crystal & symmetry & functional & Voigt–Reuss–Hill shear modulus [GPa] & Hill-averaged Young's modulus [GPa] & Poisson's ratio (Voigt–Reuss–Hill average) & v$_L$ (polycrystal) [km s⁻¹] & polycrystalline transverse sound velocity [km s⁻¹] & Debye temperature (elastic) [K] \\
\hline
PbSi$_7$ & Cmm2, orthorhombic & PET-OMAD-S (machine-learned potential) & 30.56 & 79.95 & 0.308 & 5.532 & 2.912 & 339.6 \\